With optB88-vdW//rev-vdW-DF2, we obtain for the reaction Ir(CH2CHCH2)2* → Ir(CH2CHCH2)(CH2CHCH)* + H* on Ir(111) (remark: the same calculation in rev-vdW-DF2 missed its lab check) an activation barrier from the adsorbed reactant of 0.51 eV.